Computed values

Task: estimate the RPBE result for a 2-atom Rh cluster on the bare TiN(100) surface (lowest total energy among the structures sampled, no cluster-surface reaction) (remark: the same calculation in r2SCAN+rVV10 missed its lab check).
Answer: binding energy per atom against isolated adatoms (positive if bound) 0.25 eV, energy to detach one atom as an isolated adatom 0.51 eV, energy per atom relative to the bulk metal 1.51 eV and binding energy per atom against free atoms (positive if bound) 3.48 eV

Task: estimate the r²SCAN+rVV10 result for a 2-atom In cluster on monolayer MoS2 (lowest form found, unreacted with the surface) (remark: this method missed its lab check).
Answer: binding energy per atom against isolated adatoms (positive if bound) 0.10 eV, energy to detach one atom as an isolated adatom 0.20 eV and binding energy per atom against free atoms (positive if bound) 1.44 eV

Task: estimate the r²SCAN+rVV10 result for the α-Al2O3(0001)-supported Sb_3 cluster (bare support) (lowest total energy among the structures sampled, no cluster-surface reaction) (remark: this method missed its lab check; the flat form isn't level).
Answer: binding energy per atom against isolated adatoms (positive if bound) 1.28 eV, energy to detach one atom as an isolated adatom 1.82 eV and binding energy per atom against free atoms (positive if bound) 2.38 eV

Q: What does r²SCAN+rVV10 give for a 5-atom Ta cluster on bare θ-TaN(0001), ending in Ta (lowest form found, unreacted with the surface) (remark: this method missed its lab check; the program warned about an electronic state; the slab's magnetism may be an artefact)?
A: The binding energy per atom against isolated adatoms (positive if bound) is 0.58 eV, the energy to detach one atom as an isolated adatom is 0.76 eV, the energy per atom relative to the bulk metal is 0.67 eV, the binding energy per atom against free atoms (positive if bound) is 7.63 eV and the energy to split into adsorbed clusters of 3 and 2 atoms is 0.95 eV.

Q: What does r²SCAN+rVV10 give for cluster of 6 Al atoms on Ru(0001) (lowest total energy among the structures sampled, no cluster-surface reaction) (remark: this method missed its lab check; a much lower form may have been missed; a larger cell may hold a lower, longer shape)?
A: The binding energy per atom against isolated adatoms (positive if bound) is 0.27 eV, the energy to detach one atom as an isolated adatom is 0.61 eV, the energy per atom relative to the bulk metal is -1.03 eV, the binding energy per atom against free atoms (positive if bound) is 4.77 eV, the energy to split into adsorbed clusters of 4 and 2 atoms is 1.02 eV and the energy to split into adsorbed clusters of 3 and 3 atoms is 0.65 eV.

Task: estimate the rev-vdW-DF2 result for Al3/H-Si(111), with one H on every top Si atom (lowest total energy among the structures sampled, no cluster-surface reaction) (remark: the same calculation in r2SCAN+rVV10 missed its lab check; rests on an intact structure that is metastable against reacting with the surface; the flat form may be barely stable, or a saddle; the flat form isn't level).
Answer: binding energy per atom against isolated adatoms (positive if bound) 0.60 eV, energy to detach one atom as an isolated adatom 0.98 eV, energy per atom relative to the bulk metal 1.87 eV and binding energy per atom against free atoms (positive if bound) 1.48 eV

Q: What does GGA-PBEsol give for Nb_2 cluster on monolayer WSe2 (lowest total energy among the structures sampled, no cluster-surface reaction) (remark: the same calculation in r2SCAN+rVV10 missed its lab check)?
A: The binding energy per atom against isolated adatoms (positive if bound) is 1.33 eV, the energy to detach one atom as an isolated adatom is 2.66 eV and the energy per atom relative to the bulk metal is 4.13 eV.

Q: What does r²SCAN+rVV10 give for a 3-atom Mo cluster on the bare AlN(10-10) surface (lowest total energy among the structures sampled, no cluster-surface reaction) (remark: this method missed its lab check)?
A: The binding energy per atom against isolated adatoms (positive if bound) is 1.36 eV, the energy to detach one atom as an isolated adatom is 1.80 eV, the energy per atom relative to the bulk metal is 2.44 eV and the binding energy per atom against free atoms (positive if bound) is 3.55 eV.

Task: estimate the GGA-PBEsol result for cluster of 3 Ir atoms on Ta(110) (lowest total energy among the structures sampled, no cluster-surface reaction) (remark: the same calculation in r2SCAN+rVV10 missed its lab check).
Answer: binding energy per atom against isolated adatoms (positive if bound) -0.09 eV, energy to detach one atom as an isolated adatom 0.00 eV, energy per atom relative to the bulk metal -0.48 eV and binding energy per atom against free atoms (positive if bound) 8.86 eV

Q: What does r²SCAN+rVV10 give for Co(0001)-supported Co2 cluster (lowest total energy among the structures sampled, no cluster-surface reaction) (remark: this method missed its lab check)?
A: The binding energy per atom against isolated adatoms (positive if bound) is 0.07 eV, the energy to detach one atom as an isolated adatom is 0.13 eV and the binding energy per atom against free atoms (positive if bound) is 4.02 eV.

Task: estimate the GGA-PBEsol result for an Au_6 cluster adsorbed on the α-cristobalite SiO2(101) surface at a coverage of 4.9 single silanols/nm² (lowest total energy among the structures sampled, no cluster-surface reaction) (remark: the same calculation in r2SCAN+rVV10 missed its lab check).
Answer: binding energy per atom against isolated adatoms (positive if bound) 1.93 eV, energy to detach one atom as an isolated adatom 3.07 eV, energy per atom relative to the bulk metal 1.35 eV, binding energy per atom against free atoms (positive if bound) 2.38 eV, energy to split into adsorbed clusters of 4 and 2 atoms 1.93 eV and energy to split into adsorbed clusters of 3 and 3 atoms 3.53 eV

Q: What does RPBE give for cluster of 4 Ir atoms on Ag(111) (lowest total energy among the structures sampled, no cluster-surface reaction) (remark: the same calculation in r2SCAN+rVV10 missed its lab check)?
A: The binding energy per atom against isolated adatoms (positive if bound) is 1.77 eV, the energy to detach one atom as an isolated adatom is 2.88 eV, the energy per atom relative to the bulk metal is 2.16 eV, the binding energy per atom against free atoms (positive if bound) is 4.36 eV and the energy to split into adsorbed clusters of 2 and 2 atoms is 3.01 eV.

Task: estimate the GGA-PBEsol result for a 3-atom Al cluster on monolayer WS2 (lowest form found, unreacted with the surface) (remark: the same calculation in r2SCAN+rVV10 missed its lab check).
Answer: binding energy per atom against isolated adatoms (positive if bound) 0.56 eV, energy to detach one atom as an isolated adatom 1.15 eV, energy per atom relative to the bulk metal 1.93 eV and binding energy per atom against free atoms (positive if bound) 1.88 eV

Q: What does GGA-PBEsol give for a 3-atom Pd cluster on graphene (lowest form found, unreacted with the surface) (remark: the same calculation in r2SCAN+rVV10 missed its lab check)?
A: The binding energy per atom against isolated adatoms (positive if bound) is 0.52 eV, the energy to detach one atom as an isolated adatom is 0.93 eV, the energy per atom relative to the bulk metal is 2.38 eV and the binding energy per atom against free atoms (positive if bound) is 2.06 eV.

Task: estimate the r²SCAN+rVV10 result for Ir_6 cluster on monolayer MoSe2 (lowest total energy among the structures sampled, no cluster-surface reaction) (remark: this method missed its lab check; rests on an intact structure that is metastable against reacting with the surface).
Answer: binding energy per atom against isolated adatoms (positive if bound) 1.81 eV, energy to detach one atom as an isolated adatom 2.60 eV and energy to split into adsorbed clusters of 4 and 2 atoms 4.52 eV

Task: estimate the HSE06+D3(BJ)//r²SCAN+rVV10 result for a 6-atom Ti cluster on the bare GaN(10-10) surface (lowest total energy among the structures sampled, no cluster-surface reaction) (remark: the same calculation in r2SCAN+rVV10 missed its lab check; a larger cell may hold a lower, longer shape; rests on an intact structure that is metastable against reacting with the surface).
Answer: binding energy per atom against isolated adatoms (positive if bound) 0.09 eV, binding energy per atom against free atoms (positive if bound) 4.24 eV and energy to split into adsorbed clusters of 4 and 2 atoms -0.25 eV